Calculated properties

Formula; Symmetry; Theory; Remark; Energy per atom referenced to the P-4m2 atomic arrangement [meV/atom]
orthorhombic GaBP2; I212121; PBE+D3(BJ); doubtful: it includes the strain energy of another functional's geometry; -52.53
cubic Mg2SSe; F-43m; WC; doubtful: it includes the strain energy of another functional's geometry; 1.908